| crystal | symmetry | method | result |
|---|---|---|---|
| F6Fr2KZn | Fm-3m, cubic | r²SCAN | ΔH_f -2.61 eV atom⁻¹ |
| Br6Cs4In | P4/mnc, tetragonal | r2SCAN+rVV10 | E above hull 80 meV per atom; cohesive energy per atom 3.03 eV atom⁻¹; volumetric mass density 4.27 g cm⁻³ |